Simulation summary

Q: What does DD-RSH-CAM give for a C-for-S substitution in orthorhombic antimony sulfide (on the 4c site with 3 Sb neighbours at a mean 2.72 Å)?
A: The d_min(C–Sb), q = -2 is 2.18 Å and the displacement of C from the lattice site in charge state -2 is 0.41 Å.